DFT results

ordered Ba0.5Ca0.5Pd5 (Pmmm), neutral vacancy on the Pd sublattice (VPd) (site 3 of 5), 24-atom cell by GGA-PBEsol => DOS near EF (about ±0.4 eV) 0.872 states/eV per atom
Al2NP (P3m1), neutral vacancy on the N sublattice (VN) (site 1 of 2), 32-atom cell, from the pure elements by GGA-PBEsol => formation energy E_f 4.37 eV
Sc8FeCu2 (C2/m), neutral interstitial Sc (Sc_i), 33-atom cell, from the pure elements by r²SCAN => formation energy E_f 2.43 eV
ordered Sc0.5In0.5N (C2/c) by HSE => theoretical width of the largest electronic gap close to EF 2.797 eV, theoretical energy gap between occupied and unoccupied states 2.797 eV
TiSn2S2Se4 (P-3m1), Sc substituting for Ti, 1 in 4 by r2SCAN+D3(BJ)-ATM (remark: doubtful) => substitution energy -0.80 eV
Sr4TaTi3O12 (Im-3m), neutral B interstitial, 40-atom cell, from the pure elements by r²SCAN => formation energy E_f 5.40 eV
Sr4ZnIn3 (P4/mmm) by GGA-PBEsol => wavenumber of the lowest-lying optical phonon at the Brillouin zone centre (negative if imaginary) 45.39 cm⁻¹
TiTaAlC (P-6m2), substitutional vanadium on the Ti site, 1 in 8 by r²SCAN => DOS near EF (about ±0.4 eV) 0.338 states/eV per atom